Computed values

When a K dopant on a La site (K_La) (9-fold site) in ordered La4As2.5P0.5 (I-4, No. 82) (1 out of 16) is calculated with LDA (remark: doubtful: it includes the strain energy of another functional's geometry), the substitution energy is 1.39 eV. When Ti2ZnO (110) (Cmcm, No. 63) (film thickness 8.7 Å) is calculated with r²SCAN, the work function is 3.13 eV. We ran r²SCAN on Sc4SnC2Se (11-20) (P-6m2, No. 187) (film thickness 8.5 Å) and found that its electron affinity is 3.48 eV. We ran GGA-PBEsol on BaVNiAsP (C2221) and found that its calculated band gap is 0.00 eV. When Co3Pt3Ni (R3m, No. 160) is calculated with EAM (force field), the shear modulus (Hill average) is 62.92 GPa, the Young's modulus (Hill average) is 171.5 GPa, the elastic constant C11 is 310.5 GPa, the elastic constant C12 is 170.8 GPa, the elastic constant C13 is 149.4 GPa and the elastic constant C33 is 311.6 GPa. We ran HSEsol on CaAu2Al (11-20) (R-3m, No. 166) (film thickness 4.5 Å) (remark: doubtful) and found that its density of states within about 0.2 eV of the Fermi level is 0.275 states/eV per atom. We ran HISS on Mg3SSe2 (Immm, No. 71) and found that its calculated band gap is 3.41 eV. We ran r²SCAN+rVV10 on Mn substituting for Cu in Cu2FeSnS4 (I-42m) (1 in 8) (remark: not the ground state) and found that its net spin moment of the cell is 20.03 μB and its largest spin moment on one atom is 4.312 μB. We ran HISS on BeGeSb2 (I-42d) and found that its mean electron effective mass is 0.26 m_e. We ran GGA-PBEsol on Ca2MgS3 (10-10) (P-3m1, No. 164) (film thickness 10.1 Å) and found that its surface energy is 1.16 J/m2. When CrBr2 (001) (P4_2/mnm, No. 136) (film thickness 3.7 Å) is calculated with r²SCAN, the net magnetic moment is 1.33 μB/atom. When HfMoSi (Pnma, No. 62) is calculated with r²SCAN+SOC, the density of states within about 0.4 eV of the Fermi level is 0.406 states/eV per atom.